First-principles data

transition state of the gas-phase reaction HfCpCl3 + cyclo[OSiH2OSiH2OSiH2OSiH2] → Hf(OSiH2OSiH2OSiH2OSiH2(cyclo[CHCHCHCHCH]))Cl3, singlet path; second reactant: a molecular model of a siloxane ring of four Si; surface modeled: silica by ωB97X-D3(BJ) (remark: another of the model's groups binds in the highest saddle, which may lie too low) -> Mayer bond order of the breaking Si–O bond 0.87